First-principles data

crystal; system; theory; remark; result
clean C(001)-2×1 (diamond); neutral Al atom on C's site, 1.01 nm² cell; r2SCAN+rVV10; "this method missed its lab check; includes a rearrangement of the surface; its electronic state is in doubt"; "E_seg, 9th → 3rd layer, under a dimer row (negative if favorable) -5.43 eV; segregation energy from the ninth to the fourth atomic layer (under a dimer row), negative if favourable -0.83 eV"
clean strained Si(001)-(2×1), ε∥ = +3.0%; neutral Te atom on Si's site, 2.51 nm² cell; RPBE//r2SCAN+rVV10; r2SCAN+rVV10 missed its lab check; E_seg, 9th → 3rd layer, under a dimer row (negative if favorable) -0.70 eV
clean P-terminated Si(001)-(2×1); neutral N atom on Si's site, 2.36 nm² cell; HSE06-D3(BJ)//r2SCAN+rVV10; "r2SCAN+rVV10 missed its lab check; includes a rearrangement of the surface; its electronic state is in doubt"; E_seg, 9th → 3rd layer, under a dimer row (negative if favorable) -1.00 eV
clean strained Si(001)-(2×1), ε∥ = +3.0%; neutral Al atom on Si's site, 2.51 nm² cell; HSE06-D3(BJ)//r2SCAN+rVV10; "r2SCAN+rVV10 missed its lab check; a bare dimer is flat rather than buckled in some state; a structure isn't fully relaxed; includes a rearrangement of the surface; its electronic state is in doubt; on this stretched face a flat dimer may be lower; the reference has a trapped carrier, so it depends on that one's depth"; "E_seg, 9th → 3rd layer, under a dimer row (negative if favorable) -0.85 eV; segregation energy from the ninth to the fourth atomic layer (under a dimer row), negative if favourable -1.09 eV"